| crystal | system | functional | remark | result |
|---|---|---|---|---|
| S on N's site with added H near the interface of Si3N4 on the polar faces of GaN | 3.9 Å into the GaN from interface 1, the Ga face, (0001), of GaN against Si3N4 | HSE06 hybrid DFT | one site in one model; not checked against measurements | passivation reaction energy E$_r$ (products minus reactants) using H$_2$ molecules as the reference, with the Fermi level halfway between the GaN band edges 0.90 eV |
| V_O–2H complex near the Si$_4$O$_5$N$_2$/Si(001) interface | 4.7 Å into the amorphous Si4O5N2 from interface 1 | HISS | one site in one model; the defect moves or rebonds away from this site; its rebonding leaves an atom further out short of a bond; its depth differs with its charge; not checked against measurements | E(products) − E(reactants) for passivation by atom exchange with molecular H$_2$, with ε$_F$ at silicon midgap -3.00 eV |
| H-decorated O_C near the interface of SiO$_2$ on 4H-SiC(11$\bar{2}$0) | 2.5 Å into the 4H-SiC from interface 1 | r2SCAN meta-GGA | one site in one model; not checked against measurements | ΔE$_{pass}$ (molecular H$_2$ reference, E$_F$ at 4H-SiC midgap, negative if exothermic) -0.45 eV |
| H-decorated V_N near the interface between Al$_2$O$_3$ and Al$_{0.25}$Ga$_{0.75}$N(0001) | 1.5 Å into the Al0.25Ga0.75N from interface 1, the Ga face, (0001), of Al0.25Ga0.75N against Al2O3 | HISS | one site in one model; the defect moves or rebonds away from this site; includes a wider rearrangement of the stack; an unsure charge correction; the passivant doesn't stay bonded at the defect; its depth differs with its charge; not checked against measurements | passivation reaction energy E$_r$ (products minus reactants) using H$_2$ molecules as the reference, with the Fermi level halfway between the Al$_{0.25}$Ga$_{0.75}$N band edges 0.86 eV |
| H-decorated V_N near the interface between HfO$_2$ and GaN(0001) | 1.5 Å into the GaN from interface 1, the Ga face, (0001), of GaN against HfO2 | r2SCAN meta-GGA | one site in one model; the defect moves or rebonds away from this site; includes a wider rearrangement of the stack; the passivant doesn't stay bonded at the defect; its depth differs with its charge; not checked against measurements | passivation reaction energy E$_r$ (products minus reactants) using H$_2$ molecules as the reference, with the Fermi level halfway between the GaN band edges -0.64 eV |
| Zn on Ga's site with added H near the interface of Al2O3 on GaN(0001) | 3.4 Å into the GaN from interface 1, the Ga face, (0001), of GaN against Al2O3 | r2SCAN meta-GGA | one site in one model; not checked against measurements | passivation reaction energy E$_r$ (products minus reactants) using H$_2$ molecules as the reference, with the Fermi level halfway between the GaN band edges -0.21 eV |
| H-decorated O vacancy near the interface of amorphous La$_2$O$_3$ on amorphous SiO$_2$ | 6.1 Å into the amorphous La2O3 from interface 1 | HSE06 hybrid DFT | one site in one model; a nearby site is lower; a lower state of another sort isn't counted; a lower structure may be missing; the passivant doesn't stay bonded at the defect; its depth differs with its charge; not checked against measurements | passivation reaction energy referenced to H$_2$ molecules, with the Fermi level at mid-gap of amorphous La$_2$O$_3$ (negative = exothermic) -1.33 eV |
| O vacancy–H complex in the interface region of Al$_2$O$_3$ on 4H-SiC(0001) | 0.8 Å into the amorphous Al2O3 from interface 1, the Si face, (0001), of 4H-SiC against Al2O3 | r2SCAN meta-GGA | one site in one model; includes a wider rearrangement of the stack; not checked against measurements | ΔE$_{pass}$ (molecular H$_2$ reference, E$_F$ at 4H-SiC midgap, negative if exothermic) -0.92 eV |
| an O vacancy with added H near the interface of SiO2 on Si0.75Ge0.25(001) strained to Si | 0.3 Å into the Si0.75Ge0.25 from interface 1 | HSE06 hybrid DFT | one site in one model; not checked against measurements | passivation reaction energy E$_r$ (products minus reactants) using H$_2$ molecules as the reference, with the Fermi level halfway between the Si$_{0.75}$Ge$_{0.25}$ band edges 0.48 eV |
| N vacancy plus H close to the interface between SiO$_2$ and a polar face of GaN | 5.9 Å into the GaN from interface 2, the N face, (000-1), of GaN against SiO2 | r2SCAN meta-GGA | one site in one model; the passivant doesn't stay bonded at the defect; not checked against measurements | passivation reaction energy E$_r$ (products minus reactants) using H$_2$ molecules as the reference, with the Fermi level halfway between the GaN band edges 0.26 eV |
| an O vacancy with added 2 H near the interface of amorphous Al2O3 on β-Ga2O3(-201) | 3.1 Å into the amorphous Al2O3 from interface 1 | HSE06 hybrid DFT | one site in one model; a lower structure may be missing; the passivant doesn't stay bonded at the defect; its depth differs with its charge; not checked against measurements | passivation reaction energy (negative if exothermic) exchanging atoms with H2 molecules (Fermi level at mid-gap of β-Ga2O3) -2.08 eV |
| V_O with added H near the a-SiO$_2$/a-InGaZnO$_4$ interface (model 2) | 0.5 Å into the amorphous InGaZnO4 from interface 2 | HISS | one site in one model; the defect moves or rebonds away from this site; a lower structure may be missing; the passivant doesn't stay bonded at the defect; includes a wider rearrangement of the stack; not checked against measurements | passivation reaction energy referenced to H$_2$ molecules, with the Fermi level at mid-gap of amorphous InGaZnO$_4$ (negative = exothermic) -1.24 eV |
| B on Si's site with added H near the interface of pseudomorphic Si0.75Ge0.25 on Si(001) | 3.4 Å into the Si from interface 1 | r2SCAN meta-GGA | one site in one model; not checked against measurements | passivation reaction energy E$_r$ (products minus reactants) using H$_2$ molecules as the reference, with the Fermi level halfway between the Si$_{0.75}$Ge$_{0.25}$ band edges 0.74 eV |
| O vacancy with added H near the interface of SiO$_2$ on relaxed Si$_{0.25}$Ge$_{0.75}$(001) | 0.0 Å into the amorphous SiO2 from interface 1 | r2SCAN meta-GGA | one site in one model; not checked against measurements | passivation reaction energy E$_r$ (products minus reactants) using H$_2$ molecules as the reference, with the Fermi level halfway between the Si$_{0.25}$Ge$_{0.75}$ band edges 0.80 eV |
| P on Si's site with added H near the interface of SiO2 on Si(001) (model 3) | 3.4 Å into the Si from interface 1 | HSE06 hybrid DFT | one site in one model; not checked against measurements | E(products) − E(reactants) for passivation by atom exchange with molecular H$_2$, with ε$_F$ at silicon midgap 0.59 eV |
| a Si vacancy with added 4 H near the interface of HfO2/SiO2 on Si(001) | 3.0 Å into the Si from interface 1, the upper (001) face of Si against SiO2 | HSE06 hybrid DFT | one site in one model; a nearby site is lower; a lower state of another sort isn't counted; not checked against measurements | E(products) − E(reactants) for passivation by atom exchange with molecular H$_2$, with ε$_F$ at silicon midgap -3.32 eV |
| •In≡As2O dangling bond with an added H, near the Al$_2$O$_3$/InAs(001) interface with In termination | 0.5 Å into the InAs from interface 2, the lower cation-terminated (001) face of InAs against Al2O3 | HISS | one site in one model; a nearby site is lower; a lower state of another sort isn't counted; a lower structure may be missing; not checked against measurements | passivation reaction energy E$_r$ (products minus reactants) using H$_2$ molecules as the reference, with the Fermi level halfway between the InAs band edges 0.57 eV |